DFT results

Cr3Pt4 (space group I4/mmm); r²SCAN; D_calc 16.25 g/cm³; mean nearest-neighbour distance 2.598 angstrom; cell parameter a 2.666 angstrom; c lattice constant 26.93 angstrom; mean distance between the platinum site and the 12 closest atoms 2.730 angstrom
Bi1 Te1 (space group Fm-3m, no. 225); N12-SX (remark: doubtful); mean carrier speed at the Fermi energy 13.45 10⁵ m/s
Co6CdHg2Si3 (space group Cmmm); r²SCAN; average volume per atom 12.5 Å³ per atom
Al1 Mg3 Pd4 (space group I4/mmm, no. 139); PET-MAD-S 1.6 (machine-learned potential); elastic tensor component C44 63.89 GPa; VRH Poisson's ratio 0.345; speed of sound (longitudinal, polycrystalline) 4.590 km s⁻¹; isotropic aggregate VS 2.233 km s⁻¹; Debye temperature derived from elastic moduli 301.0 K